compound  symmetry  theory  mixing energy relative to SnGeSb4Te8 and SnGeSb4S8 in the Cm structure [meV/atom]
SnGeSb4Te5S3  Cm  DFT (LDA)  25.78